First-principles data

Hg2Zn3SeTe4 [Imm2], +3% biaxial strain in the (001) plane | PBE | average in-plane stress (tensile positive) 1.379 GPa
Sn2GeSeTe2 [P-3m1, trigonal], (0001) in-plane biaxial strain of +1.6% | PBE | average in-plane stress (tensile positive) 0.965 GPa
SrCuSb [P63/mmc, hexagonal], (0001) in-plane biaxial strain of +1% | PBEsol (remark: doubtful) | average in-plane stress (tensile positive) 1.452 GPa
marcasite-type FeP2 [Pnnm], +1.5% biaxial strain in the (001) plane | PBEsol | average in-plane stress (tensile positive) 7.618 GPa
CoCuAl2 [Cmme, orthorhombic], (001) in-plane biaxial strain of +1.5% | PBE (remark: doubtful) | average in-plane stress (tensile positive) 4.877 GPa
Hf2ZrTiO8 [P-42m, tetragonal], (001) in-plane biaxial strain of +2.4% | r²SCAN | average in-plane stress (tensile positive) 10.28 GPa
LiCaGa [P-6m2, hexagonal], (0001) in-plane biaxial strain of -2.4% | PBEsol | average in-plane stress (tensile positive) -1.957 GPa
HgZnSn2O6 [R3], +2.4% biaxial strain in the (0001) plane | PBE | average in-plane stress (tensile positive) 6.689 GPa
NaCuO [I4/mmm, tetragonal], (001) in-plane biaxial strain of -2.4% | PBE (remark: doubtful) | average in-plane stress (tensile positive) -3.131 GPa
Ba3ZrTi2O9 [P4/mmm], +1.5% biaxial strain in the (100) plane | PBEsol | average in-plane stress (tensile positive) 4.952 GPa
cinnabar-type cadmium(II) telluride, under biaxial strain of +1.5% in the (0001) plane, other dimensions fixed | PBE | average in-plane stress (tensile positive) 1.064 GPa
LaYAl2O6 [R32], -3% biaxial strain in the (10-10) plane, other dimensions held | MACE-MPA-0 (machine-learned potential) | average in-plane stress (tensile positive) -15.87 GPa
orthorhombic magnesium germanium nitride [Pna21, orthorhombic], (001) in-plane biaxial strain of +1.5% | PBEsol | average in-plane stress (tensile positive) 4.711 GPa
ordered Zr0.25Ti0.75O2 [C222, orthorhombic], under biaxial strain of +2.4% in the (010) plane, other dimensions fixed | PBE | average in-plane stress (tensile positive) 9.387 GPa
phenacite-type trigermanium tetranitride, under biaxial strain of +2.4% in the (0001) plane, other dimensions fixed | PBEsol | average in-plane stress (tensile positive) 10.03 GPa
ordered Hf0.75Zr0.25O2 [I-42m, tetragonal], under biaxial strain of +3% in the (100) plane, other dimensions fixed | PBE | average in-plane stress (tensile positive) 8.659 GPa
K3B2Nb3O12 [P31m, trigonal], (0001) in-plane biaxial strain of +1.6% | PBEsol | average in-plane stress (tensile positive) 5.404 GPa
CuSn4 [Ccce, orthorhombic], under biaxial strain of +3% in the (010) plane, other dimensions fixed | PBE | average in-plane stress (tensile positive) 3.028 GPa
disilicon dinitride oxide [Cmc21, orthorhombic], under biaxial strain of +3% in the (001) plane, other dimensions fixed | PBEsol | average in-plane stress (tensile positive) 11.29 GPa
ReMoO6 [P6/mmm, hexagonal], (10-10) in-plane biaxial strain of +3% | PBEsol | average in-plane stress (tensile positive) 12.37 GPa
Sc4InN5 [I4/m], -1.6% biaxial strain in the (100) plane | PBE | average in-plane stress (tensile positive) -6.761 GPa
ordered Ge1.5Si1.5N4 [R3, rhombohedral], (10-10) in-plane biaxial strain of +1% | PBEsol | average in-plane stress (tensile positive) 4.426 GPa
NbRuO4 [Cmmm, orthorhombic], (010) in-plane biaxial strain of +1% | r²SCAN | average in-plane stress (tensile positive) 6.379 GPa
Pt2NCl [P42, tetragonal], (001) in-plane biaxial strain of +1.5% | PBE (remark: doubtful) | average in-plane stress (tensile positive) 1.704 GPa
In2SbBi [P4mm, tetragonal], (110) in-plane biaxial strain of +1.2% | PBE+D3(BJ) | average in-plane stress (tensile positive) 0.789 GPa
Hf2NbO6 [P-3m1, trigonal], (0001) in-plane biaxial strain of +3% | r²SCAN | average in-plane stress (tensile positive) 8.235 GPa
Hf2GeSiTe2 [P-4m2, tetragonal], under biaxial strain of +3% in the (001) plane, other dimensions fixed | PBEsol | average in-plane stress (tensile positive) 6.532 GPa
Ge5Si3 [P3m1], +3% biaxial strain in the (0001) plane | PBE | average in-plane stress (tensile positive) 4.545 GPa
4H-zinc monosulfide [P63mc, hexagonal], (0001) in-plane biaxial strain of -1.5% | revPBE+D3(BJ) (remark: doubtful) | average in-plane stress (tensile positive) -2.538 GPa
CdZnSn2O6 [R3, rhombohedral], under biaxial strain of +1.5% in the (10-10) plane, other dimensions fixed | LDA | average in-plane stress (tensile positive) 4.903 GPa
CuInGeSe4 [I-4, tetragonal], (001) in-plane biaxial strain of -2% | PBEsol (remark: doubtful) | average in-plane stress (tensile positive) -0.705 GPa
Pb3Sn3S5Se [Cm, monoclinic], (001) in-plane biaxial strain of -3% | LDA | average in-plane stress (tensile positive) -3.002 GPa